Calculated properties

Task: estimate the HSE06 result for Ni_i in rutile magnesium difluoride [P42/mnm] (remark: a lower state may be missing; less sure for a partly filled d or f shell; the host's gap may be too narrow; this method missed its lab check).
Answer: (2+/+) CTL above the VBM 5.09 eV, (2+/+) CTL below the CBM 4.37 eV, (+/0) CTL above the VBM 7.60 eV, (+/0) CTL below the CBM 1.86 eV, (0/-) CTL above the VBM 8.83 eV and (0/-) CTL below the CBM 0.64 eV